According to PBE+D3(BJ), WC-type MoN (P-6m2) has a density of electronic states g(E) within roughly 0.2 eV on either side of the Fermi level of 0.545 states/eV per atom, a mean Fermi velocity ⟨vF⟩ of 6.254 10⁵ m/s and a ΔE (vs. P63mc phase) of 101.6 meV atom⁻¹.

According to r2SCAN meta-GGA, Sn2CGe (P3m1, #156) has a density of electronic states g(E) within roughly 0.2 eV on either side of the Fermi level of 0.133 states/eV per atom.

According to DFT-LDA, Nb2WMo3 (Cmm2) (-2% biaxial strain in the (001) plane) has a density of electronic states g(E) within roughly 0.2 eV on either side of the Fermi level of 0.511 states/eV per atom.

At the optB86b-vdW level, WOS (Cmmm) (+2% uniaxial strain along [100]) shows a density of electronic states g(E) within roughly 0.2 eV on either side of the Fermi level of 0.340 states/eV per atom, a strain energy of 6.810 meV atom⁻¹ and a uniaxial stress (tension positive) of 7.924 GPa.

According to DFT (PBEsol), Y2AgGa (P4/mmm) (at 1.5 GPa) has a density of electronic states g(E) within roughly 0.2 eV on either side of the Fermi level of 0.655 states/eV per atom and a mean Fermi velocity ⟨vF⟩ of 3.442 10⁵ m/s.

According to DFT (PBE), GaAl (R-3m, #166) (+3% (10-10) biaxial strain) has a density of electronic states g(E) within roughly 0.2 eV on either side of the Fermi level of 0.408 states/eV per atom and a mean biaxial stress (tension positive) of 0.110 GPa.

According to DFT (PBEsol), TaNb2N3 (P-6m2, #187) (+3% (0001) biaxial strain) has a density of electronic states g(E) within roughly 0.2 eV on either side of the Fermi level of 0.126 states/eV per atom, a strain energy of 43.90 meV atom⁻¹ and a mean biaxial stress (tension positive) of 21.05 GPa.

At the DFT (PBE) level, PdNi3GeSi3 (Pm, #6) (uniaxially strained by -1% along [010]) shows a density of electronic states g(E) within roughly 0.2 eV on either side of the Fermi level of 0.337 states/eV per atom, a strain energy of 0.242 meV atom⁻¹ and a uniaxial stress (tension positive) of -0.643 GPa.

According to DFT (PBE), ZrTaNb2N4 (Pmm2, #25) (-1% (001) biaxial strain) has a density of electronic states g(E) within roughly 0.2 eV on either side of the Fermi level of 0.342 states/eV per atom.

At the DFT-LDA level, B2 cobalt monoaluminide (Pm-3m, #221) (+0.5% (001) biaxial strain) shows a density of electronic states g(E) within roughly 0.2 eV on either side of the Fermi level of 0.407 states/eV per atom, a mean Fermi velocity ⟨vF⟩ of 3.351 10⁵ m/s, a strain energy of 0.570 meV atom⁻¹ and a mean biaxial stress (tension positive) of 1.827 GPa.

At the DFT (PBEsol) level, HfZrVN3 (Imm2, #44) (-1% (001) biaxial strain) shows a density of electronic states g(E) within roughly 0.2 eV on either side of the Fermi level of 0.481 states/eV per atom, a spin polarization around the Fermi energy of 18.26 %, a maximum atom-resolved spin moment of 0.991 μ_B, a strain energy of 3.518 meV atom⁻¹ and a mean biaxial stress (tension positive) of -5.021 GPa.

At the DFT (PBE) level, Ni3PtSi4 (Pm, #6) shows a density of electronic states g(E) within roughly 0.2 eV on either side of the Fermi level of 0.307 states/eV per atom.

According to DFT (PBE), TiPdGe (P-62m, #189) (cell parameters taken from TiCoGe) has a density of electronic states g(E) within roughly 0.2 eV on either side of the Fermi level of 0.561 states/eV per atom.

According to r2SCAN meta-GGA, K2CuGaH6 (Fm-3m, #225) (at 3 gigapascals) has a density of electronic states g(E) within roughly 0.2 eV on either side of the Fermi level of 0.100 states/eV per atom.

According to PW91, HfTaC2 (P4/mmm) has a density of electronic states g(E) within roughly 0.2 eV on either side of the Fermi level of 0.274 states/eV per atom and a mean Fermi velocity ⟨vF⟩ of 7.810 10⁵ m/s.

According to r2SCAN meta-GGA, PtIrSi2 (Pmn21, #31) (-1% (001) biaxial strain) has a density of electronic states g(E) within roughly 0.2 eV on either side of the Fermi level of 0.120 states/eV per atom.

At the DFT (PBE) level, Cd3CS (Pmmm, #47) shows a density of electronic states g(E) within roughly 0.2 eV on either side of the Fermi level of 0.058 states/eV per atom.

According to rSCAN, a 2D form of ZrTe2 (zirconium(IV) telluride) has a density of electronic states g(E) within roughly 0.2 eV on either side of the Fermi level of 0.294 states/eV per atom.

At the MS2 level, NbAl (Cmmm, #65) shows a density of electronic states g(E) within roughly 0.2 eV on either side of the Fermi level of 0.433 states/eV per atom and a mean Fermi velocity ⟨vF⟩ of 5.648 10⁵ m/s.

At the WC level, MoNbCN (P3m1, #156) shows a density of electronic states g(E) within roughly 0.2 eV on either side of the Fermi level of 0.192 states/eV per atom and a mean Fermi velocity ⟨vF⟩ of 3.457 10⁵ m/s.

At the DFT (PBEsol) level, Pt2Ge (P63/mmc, #194) (cell parameters taken from Co2Ge) shows a density of electronic states g(E) within roughly 0.2 eV on either side of the Fermi level of 0.409 states/eV per atom.

At the DFT-LDA level, TiAgAl2 (P4/mmm, #123) shows a density of electronic states g(E) within roughly 0.2 eV on either side of the Fermi level of 0.477 states/eV per atom and a mean Fermi velocity ⟨vF⟩ of 4.612 10⁵ m/s.

At the DFT (PBEsol) level, Sr2ZrRuO6 (P4/mmm, #123) (uniaxially strained by -0.5% along [001]) (remark: doubtful) shows a density of electronic states g(E) within roughly 0.2 eV on either side of the Fermi level of 0.425 states/eV per atom, a maximum atom-resolved spin moment of 0.326 μ_B and a strain energy of 0.347 meV atom⁻¹.

According to rev-vdW-DF2, PtMoS4 (P-3m1, #164) (cell parameters taken from PtMoSe4) (remark: doubtful) has a density of electronic states g(E) within roughly 0.2 eV on either side of the Fermi level of 0.300 states/eV per atom.

At the r2SCAN meta-GGA level, Pt2Mo-type VNi2 (Immm) shows a density of electronic states g(E) within roughly 0.2 eV on either side of the Fermi level of 0.820 states/eV per atom and a mean Fermi velocity ⟨vF⟩ of 3.621 10⁵ m/s.

According to r2SCAN meta-GGA, ErSi2 (P6/mmm) (-1% biaxial strain in the (0001) plane) (remark: doubtful) has a density of electronic states g(E) within roughly 0.2 eV on either side of the Fermi level of 1.252 states/eV per atom, a mean Fermi velocity ⟨vF⟩ of 3.119 10⁵ m/s and a spin polarization around the Fermi energy of -56.84 %.

At the DFT-LDA level, MnFe2Ni (P4/mmm, #123) (uniaxially strained by +1% along [001]) (remark: doubtful) shows a density of electronic states g(E) within roughly 0.2 eV on either side of the Fermi level of 1.329 states/eV per atom, a mean Fermi velocity ⟨vF⟩ of 2.825 10⁵ m/s, a spin polarization around the Fermi energy of -2.17 %, a maximum atom-resolved spin moment of 1.251 μ_B, a strain energy of 0.722 meV atom⁻¹ and a uniaxial stress (tension positive) of 2.317 GPa.

At the rev-vdW-DF2 level, CuSe (copper monoselenide) (P4/nmm, #129) shows a density of electronic states g(E) within roughly 0.2 eV on either side of the Fermi level of 0.698 states/eV per atom, a mean Fermi velocity ⟨vF⟩ of 4.438 10⁵ m/s, a direction-averaged Drude plasma frequency of 4.860 eV, a Drude plasma frequency for light polarized in the basal plane of 4.994 eV, an ωp ∥ c of 4.582 eV and a direction-averaged ρλ of 10.63 10⁻¹⁶ Ω m².

At the r2SCAN meta-GGA level, Ca2LaNbO6 (P4/mmm, #123) shows a density of electronic states g(E) within roughly 0.2 eV on either side of the Fermi level of 0.171 states/eV per atom.

At the optB88-vdW level, GaBNP (P3m1) shows a density of electronic states g(E) within roughly 0.2 eV on either side of the Fermi level of 0.155 states/eV per atom and a mean Fermi velocity ⟨vF⟩ of 12.05 10⁵ m/s.

At the DFT (PBE) level, NbMo3 (Pm-3n, #223) shows a density of electronic states g(E) within roughly 0.2 eV on either side of the Fermi level of 0.768 states/eV per atom.

At the AM05 level, Zr2TiVSi4 (Pmm2, #25) (at 12 gigapascals) shows a density of electronic states g(E) within roughly 0.2 eV on either side of the Fermi level of 0.483 states/eV per atom.